Task: estimate the HISS result for interstitial H near the interface of SiO2 on relaxed Si0.25Ge0.75(001) (interface 2, 1.0 Å into a-SiO₂, charge +1: bonded to 1 Ge + 1 Si, charge -1: bonded to 1 Si) (remark: one site in one model; a metastable level in HSE06; the same calculation in HSE06 missed its lab check).
Answer: +1/0 CTL relative to the Si₀.₂₅Ge₀.₇₅ VBM 0.76 eV